Simulation summary

r2SCAN meta-GGA predicts that trigonal YOF has a mean net atomic charge of Y from Bader analysis of 2.29 e, a mean net atomic charge of O from Bader analysis of -1.44 e and a mean net atomic charge of F from Bader analysis of -0.85 e.

r2SCAN meta-GGA gives Cs3LaN18 in P-1 a second-order elastic constant C44 of 8.4 GPa, a second-order elastic constant C55 of 11.8 GPa, a second-order elastic constant C66 of 7.0 GPa, a second-order elastic constant C14 of -1.7 GPa, a second-order elastic constant C15 of -4.3 GPa and a second-order elastic constant C16 of 0.2 GPa.